DFT results

o-hafnia (space group Pca2_1), lanthanum-on-hafnium substitution (La_Hf) / HSE06 hybrid DFT (remark: the host may rearrange around La_Hf(+1)) / (+/0) charge transition level above the VBM: 0.59 eV / (+/0) charge transition level below the CBM: 5.50 eV
tetragonal AIS, strontium-on-silver substitution (Sr_Ag) / HSE06 hybrid DFT / (+/0) charge transition level above the VBM: 1.51 eV / (+/0) charge transition level below the CBM: 0.02 eV
AgCuHgGeS4 (space group I-4), copper vacancy (V_Cu) / r2SCAN with HSE06 band edges / (0/-) charge transition level above the VBM: 0.04 eV / (0/-) charge transition level below the CBM: 0.99 eV
K2GeAs2 (space group Ibam), potassium vacancy (V_K) / HSE06 hybrid DFT (remark: further charges may be stable) / (0/-) charge transition level above the VBM: 0.15 eV / (0/-) charge transition level below the CBM: 1.42 eV